DFT results

Calculations on TlInGaPb3 (Pmmn) with r²SCAN yield a V/N of 28 A^3/atom. With r²SCAN, we obtain for tetragonal NbNF (I41md, tetragonal) a shear modulus of 34 GPa and a Young's modulus of elasticity of 93 GPa. With r²SCAN, we obtain for tetragonal BaRh2B2 (I4/mmm, tetragonal) a bulk modulus of 98 GPa. With r²SCAN, we obtain for monoclinic AlBN2 (P2, monoclinic) a net magnetization of 0.0 μB/atom. With r²SCAN with spin-orbit coupling, we obtain for trigonal Bi2Ti2O7 (P31, trigonal) a conduction-band-edge spin splitting calculated with r²SCAN of 42 meV, a coefficient of the k-linear term in the conduction-band-edge spin splitting calculated with r2SCAN of 0.30 eV Å, a proportion of Rashba-type spin texture at the CB edge calculated with r²SCAN of 64 %, a fraction of the CBM spin texture along a single axis (r2SCAN) of 97 %, an overall proportion of CBM spin polarization along one axis from r2SCAN of 45 % and a r2SCAN VBM valley splitting of 0.000 meV. With HSE, we obtain for InSbTe (Pnma) a calculated E_g^dir of 1.18 eV. Calculations on monoclinic RhVO4 (P2/c, monoclinic) with SCAN yield a net magnetization of 0.0 μB/atom. With r²SCAN, we obtain for a (10-2)-oriented monoclinic Zn3Si2O7 surface (P21, monoclinic) a γ_surf of 0.7 J/m². Calculations on orthorhombic NdCoC2 (Amm2, orthorhombic) with r²SCAN yield a ρ(300 K) of 64 uOhm cm. With r²SCAN, we obtain for a (100)-oriented tetragonal RuOs2Al2Ge3 surface (P-4n2, tetragonal) a γ_surf of 2.2 J/m². With Boltzmann equation in PET-MAD, on a structure that the potential relaxed and DFT didn't, we obtain for trigonal Cu5AuO3 (P-3m1, trigonal) (temperature: 300) an orientationally averaged κ_ph at T = 300 K from the BTE with MLIP force constants of 2.73 W m-1 K-1, a BTE-calculated κ_latt in the direction of easiest heat flow at 300 K (ML interatomic potential) of 2.77 W m-1 K-1, a lowest principal lattice thermal conductivity (LTC) at 300 K from a phonon BTE calculation with a machine learning potential (MLP) of 2.63 W m-1 K-1, a ratio of κ_L along the most conductive direction to that along the least conductive at 300 K (Boltzmann transport, ML interatomic potential) of 1.05, a κ_L,avg (300 K, isotopically pure, BTE, MLIP) of 2.79 W m-1 K-1 and a mean ratio of phonon linewidth to phonon frequency at 300 K from the Boltzmann equation with MLIP force constants of 2.66 %. Calculations on Zn2SiO4 (I-42d) with G0W0@r²SCAN yield a lowest direct QP gap from one-shot GW starting from r2SCAN of 5.78 eV and a lowest direct bandgap relative to the fundamental bandgap (one-shot GW from r2SCAN) of 0.10 eV. In the lab, Zn2SiO4 (willemite, R-3) shows a band gap of 5.4 eV. With HSE06+D3, we obtain for hexagonal Ca2Si (P63/mmc, hexagonal) a net magnetization of 0.0 μB/atom. Calculations on tetragonal CaAlN (P4/nmm, tetragonal) with r²SCAN, for the best-conducting or the mean polarisation (remark: above a zero of ε1 at 2.17 eV that is too damped to count) yield a lowest plasmon energy for the most conductive or the average polarisation of 13.10 eV. With r²SCAN, of the electrons alone, at long wavelengths, we obtain for trigonal Rb2Sc(HPO3)2Cl (P-3m1, trigonal) an optical anisotropy Δn of 0.064 and an optical index n of 1.606. With r²SCAN, we obtain for cubic Al2Mo3O12 (Ia-3d, cubic) a shear modulus of 39 GPa and a Young's modulus of elasticity of 99 GPa.